Crystal, Space group, Theory, Result
ZnHfN2, P3m1, DFT (r2SCAN), quadrupole coupling size (Hf) 1439 MHz; highest NQR line (Hf) 308 MHz
SrCa12Mg6, R-3, DFT (r2SCAN), quadrupole coupling size (Mg) 2.01 MHz; highest NQR line (Mg) 0.573 MHz
KIn3O2F6, P-3m1, DFT (r2SCAN), quadrupole coupling size (In) 363 MHz; highest NQR line (In) 60.3 MHz; field gradient Vzz (O) -5.90 ×10²¹ V/m²; field gradient's asymmetry (O) 0.00; quadrupole coupling size (O) 3.65 MHz; highest NQR line (O) 1.10 MHz
KThReN4, P2_1/m, DFT (r2SCAN), quadrupole coupling size (Th) 2438 MHz; highest NQR line (Th) 649 MHz; field gradient Vzz (Re) -30.7 ×10²¹ V/m²; field gradient's asymmetry (Re) 0.35; quadrupole coupling size (Re) 1440 MHz; highest NQR line (Re) 422 MHz
Ni(O2)F, C2221, r2SCAN+U, quadrupole coupling size (O) 13.8 MHz; highest NQR line (O) 3.99 MHz; field gradient Vzz (F) 11.0 ×10²¹ V/m²; field gradient's asymmetry (F) 0.41
C8H14NO7V, P-1, r2SCAN+rVV10, quadrupole coupling size (V) 6.52 MHz; highest NQR line (V) 1.36 MHz
HfZr3Nb, P-1, DFT (r2SCAN), quadrupole coupling size (Nb) 37.3 MHz; highest NQR line (Nb) 5.92 MHz
LaNiRhSbP, P4/nmm, DFT (r2SCAN), quadrupole coupling size (Ni) 5.27 MHz; highest NQR line (Ni) 2.63 MHz; field gradient Vzz (Rh) -5.40 ×10²¹ V/m²; field gradient's asymmetry (Rh) 0.00; field gradient Vzz (Sb) -22.5 ×10²¹ V/m²; field gradient's asymmetry (Sb) 0.00
CaBiTaO5, Pbca, DFT (r2SCAN), quadrupole coupling size (Bi) 569 MHz; highest NQR line (Bi) 93.0 MHz; field gradient Vzz (Ta) -20.3 ×10²¹ V/m²; field gradient's asymmetry (Ta) 0.64; quadrupole coupling size (Ta) 1560 MHz; highest NQR line (Ta) 320 MHz
Y2MnNiAl4, Amm2, DFT (r2SCAN), quadrupole coupling size (Ni) 14.8 MHz; highest NQR line (Ni) 7.45 MHz
Cu2ZnAl, Pmm2, DFT (r2SCAN), quadrupole coupling size (Al) 0.751 MHz; highest NQR line (Al) 0.214 MHz
CuF2·2H2O, C2/m, r2SCAN+U+rVV10, quadrupole coupling size (O) 9.71 MHz; highest NQR line (O) 2.81 MHz; field gradient Vzz (H) 3.30 ×10²¹ V/m²; field gradient's asymmetry (H) 0.17; quadrupole coupling size (H) 0.228 MHz; highest NQR line (H) 0.180 MHz